Calculated properties

Compound  System  Theory  Shortest Mn–Mn interatomic distance [Å]  Shortest Mn–Cu interatomic distance [Å]  Bader partial charge on the Mn solute [e]  Increase in normal expansion over the pure, solute-free grain boundary [Å]  Local magnetic moment on the Mn solute [Bohr magnetons]
Mn at the Σ19 (331)[1-10] symmetric tilt grain boundary in fcc Cu  substituted for Cu, areal solute concentration 3.59 atoms/nm²  r2SCAN  2.53  2.63  0.58  0.06  3.87